Computed values

CdC4N2H4Cl2 (space group C2/m), N vacancy
functional: HSE06
acceptor level (0/1−) above E_v: 2.69 eV
acceptor level (0/1−) below E_c: 1.16 eV